{"formula": "diamond cubic Si", "sg": "Fd-3m, no. 227", "case": "complex formed by a Fe interstitial and a substitutional Ge impurity, charge +1, spin 3/2, about Cs symmetry, nucleus: Si with 3 Si at 2.35 Å and 1 Ge at 2.39 Å, 4.62 Å from the atom with the most spin", "xc": "DD-PBE0 on HSE06 geometries", "remark": "the isotropic part lacks core polarization", "isotropic hyperfine constant a(²⁹Si) [MHz]": -3.09, "axial component b of the ²⁹Si hyperfine tensor (A∥ = a + 2b) [MHz]": -0.49}